Q: What does PBEsol give for Y3PbC (space group Pm-3m) (+0.8% biaxial strain in the (110) plane)?
A: The N(E) within ~0.2 eV of EF is 0.456 states/eV per atom, the elastic strain energy is 1.627 meV/atom and the ⟨σ∥⟩ (tension positive) is 1.455 GPa.

Task: estimate the MACE-MPA-0 (machine-learned potential) result for Ti7GaN2 (space group Fm-3m).
Answer: incompressibility 146 GPa